With r²SCAN, we obtain for the 13 non-hydroxyl O atoms (those within 4 Å of the defect) at interstitial H (charge +1; as a hydroxyl; nearest metals In at 2.4 Å, In at 2.6 Å, In at 2.7 Å, In at 2.7 Å and Ga at 2.9 Å) in amorphous In-Ga-O with In:Ga = 2:1 (remark: not checked against measurements; a learned potential made the glass; without the cell's charged background, about 0.2 eV higher per unit of positive charge) an average initial-state O 1s core-level binding energy shift relative to the same atoms in the defect-free structure of 0.15 eV.
With HSE06+D3(BJ)//r2SCAN+rVV10, we obtain for a cluster of 2 rhodium atoms on the (0001) face of α-Al2O3 fluorinated with 15.3 bridging fluorine atoms per square nanometer (most stable cluster geometry obtained, surface reaction not included) (remark: the same calculation in r2SCAN+rVV10 missed its lab check; the flat form isn't level) an energy gain per atom on clustering of isolated adatoms (positive if clustering is favourable) of 0.77 eV, a ΔE for detaching one adatom to infinite separation on the surface of 1.54 eV and an average energy per atom needed to remove all atoms of the cluster from the surface to vacuum as free atoms of 1.12 eV.
With harmonic transition-state theory on RPBE//rev-vdW-DF2, we obtain for the loss of one F atom from adsorbed BHF2 to the Mo(110) surface, leaving BHF* and F* a log10 of the forward rate coefficient in s⁻¹ at 200 °C of 10.0, a log10 of the forward rate coefficient in s⁻¹ at 300 °C of 10.5, a log10 of the forward rate coefficient in s⁻¹ at 400 °C of 10.9, a lg(k_rev/s⁻¹) at 300 °C, site-normalised, unit coverages of 6.9 and a common logarithm of the reaction probability per molecule striking the surface from the gas at 300 °C of -1.9.
Calculations on In_Hf in monoclinic HfO2 (charge +1, spin 1, about C1 symmetry, nucleus: Hf with 7 O at 2.04 to 2.20 Å, 2.14 Å from the atom with the most spin) with DD-PBE0 on HSE06 geometries (remark: a lower, rearranged state exists) yield a net unpaired spin inside the atomic Voronoi polyhedron of -0.016 electrons.